Calculated properties

tetragonal PbPd2Tm2 (space group P4/mbm) by r2SCAN → Tm-5d N(E_F) per eV per Tm atom 0.69, Pd-4d N(E_F) per eV per Pd atom 0.14, Pb-6s N(E_F) per eV per Pb atom 0.033, Pb-6p N(E_F) per eV per Pb atom 0.43
K2PaIr3O12 (space group C2) by r2SCAN → Pa-6d N(E_F) per eV per Pa atom 0.017, Pa-5f N(E_F) per eV per Pa atom 0.037, Ir-5d N(E_F) per eV per Ir atom 0.55, O-2p N(E_F) per eV per O atom 0.12
orthorhombic SnGaMgSc (space group Pmmm) by r2SCAN → Sc-3d N(E_F) per eV per Sc atom 0.69, Ga-4s N(E_F) per eV per Ga atom 0.10, Ga-4p N(E_F) per eV per Ga atom 0.27, Sn-5s N(E_F) per eV per Sn atom 0.053, Sn-5p N(E_F) per eV per Sn atom 0.26
Sr3GaIrO7 (space group Cm) by r2SCAN → Sr-4d N(E_F) per eV per Sr atom 0.038, Ga-4s N(E_F) per eV per Ga atom 0.001, Ga-4p N(E_F) per eV per Ga atom 0.002, Ir-5d N(E_F) per eV per Ir atom 1.49, O-2p N(E_F) per eV per O atom 0.24
rhombohedral Pd9CaSr2 (space group R-3m) by r2SCAN → Sr-4d N(E_F) per eV per Sr atom 0.13, Ca-3d N(E_F) per eV per Ca atom 0.12, Pd-4d N(E_F) per eV per Pd atom 0.95
tetragonal AgZrLa2 (space group P4/mmm) by r2SCAN → La-5d N(E_F) per eV per La atom 1.01, La-4f N(E_F) per eV per La atom 0.092, Zr-4d N(E_F) per eV per Zr atom 0.91, Ag-4d N(E_F) per eV per Ag atom 0.056
Pd8AuSi2 (space group P1) by r2SCAN → Pd-4d N(E_F) per eV per Pd atom 0.30, Au-5d N(E_F) per eV per Au atom 0.16, Si-3p N(E_F) per eV per Si atom 0.39
tetragonal CoLaSb2 (space group I4/mmm) by r2SCAN → La-5d N(E_F) per eV per La atom 0.24, La-4f N(E_F) per eV per La atom 0.091, Co-3d N(E_F) per eV per Co atom 0.51, Sb-5s N(E_F) per eV per Sb atom 0.022, Sb-5p N(E_F) per eV per Sb atom 0.25
K7Pt4(CN)16·6H2O (space group P-1) by r2SCAN+rVV10 → Pt-5d N(E_F) per eV per Pt atom 0.15, C-2p N(E_F) per eV per C atom 0.004, O-2p N(E_F) per eV per O atom 0.00, N-2p N(E_F) per eV per N atom 0.007, H-1s N(E_F) per eV per H atom 0.00
hexagonal Fe3YSi2 (space group P6/mmm) by r2SCAN → Y-4d N(E_F) per eV per Y atom 0.22, Fe-3d N(E_F) per eV per Fe atom 0.24, Si-3p N(E_F) per eV per Si atom 0.085
rhombohedral Fe8ZrMg3 (space group R3m) by r2SCAN → Zr-4d N(E_F) per eV per Zr atom 0.67, Fe-3d N(E_F) per eV per Fe atom 0.75
monoclinic Fe2Sc2Ge2C (space group C2/m) by r2SCAN → Sc-3d N(E_F) per eV per Sc atom 0.42, Fe-3d N(E_F) per eV per Fe atom 0.44, Ge-4s N(E_F) per eV per Ge atom 0.012, Ge-4p N(E_F) per eV per Ge atom 0.23, C-2p N(E_F) per eV per C atom 0.12
tetragonal ZnAu6Cr (space group P4/mmm) by r2SCAN → Cr-3d N(E_F) per eV per Cr atom 0.40, Au-5d N(E_F) per eV per Au atom 0.10, Zn-3d N(E_F) per eV per Zn atom 0.003
YPd2Al2 (space group I4/mmm) by r2SCAN → Y-4d N(E_F) per eV per Y atom 0.79, Pd-4d N(E_F) per eV per Pd atom 0.23, Al-3p N(E_F) per eV per Al atom 0.49
Cu3SbSe4 (space group P-43m) by r2SCAN → Cu-3d N(E_F) per eV per Cu atom 0.24, Sb-5s N(E_F) per eV per Sb atom 0.099, Sb-5p N(E_F) per eV per Sb atom 0.062, Se-4p N(E_F) per eV per Se atom 0.28
trigonal Cr2PSe6 (space group P-31m) by r2SCAN+rVV10 → Cr-3d N(E_F) per eV per Cr atom 0.32, P-3p N(E_F) per eV per P atom 0.074, Se-4p N(E_F) per eV per Se atom 0.49
trigonal ZrLiSe2 (space group P-3m1) by r2SCAN → Zr-4d N(E_F) per eV per Zr atom 1.25, Se-4p N(E_F) per eV per Se atom 0.12
hexagonal Zn6ZrMg2 (space group P6/mmm) by r2SCAN → Zr-4d N(E_F) per eV per Zr atom 1.89, Zn-3d N(E_F) per eV per Zn atom 0.013
monoclinic Zn11RhSc (space group C2/m) by r2SCAN → Sc-3d N(E_F) per eV per Sc atom 1.18, Rh-4d N(E_F) per eV per Rh atom 0.51, Zn-3d N(E_F) per eV per Zn atom 0.008
tetragonal AuRhZr (space group I4mm) by r2SCAN → Zr-4d N(E_F) per eV per Zr atom 0.71, Rh-4d N(E_F) per eV per Rh atom 0.77, Au-5d N(E_F) per eV per Au atom 0.044
orthorhombic Sn2CuPr (space group Cmcm) by r2SCAN → Pr-5d N(E_F) per eV per Pr atom 0.33, Cu-3d N(E_F) per eV per Cu atom 0.037, Sn-5s N(E_F) per eV per Sn atom 0.043, Sn-5p N(E_F) per eV per Sn atom 0.12
La3RhIn3Ge2 (space group P-62m) by r2SCAN → La-5d N(E_F) per eV per La atom 0.49, La-4f N(E_F) per eV per La atom 0.058, Rh-4d N(E_F) per eV per Rh atom 0.38, In-5s N(E_F) per eV per In atom 0.056, In-5p N(E_F) per eV per In atom 0.18, Ge-4s N(E_F) per eV per Ge atom 0.036
rhombohedral Zn15Mg2Ba2 (space group R-3m) by r2SCAN → Ba-5d N(E_F) per eV per Ba atom 0.98, Zn-3d N(E_F) per eV per Zn atom 0.007
monoclinic AlAgBa (space group C2/m) by r2SCAN → Ba-5d N(E_F) per eV per Ba atom 0.75, Ag-4d N(E_F) per eV per Ag atom 0.059, Al-3p N(E_F) per eV per Al atom 0.73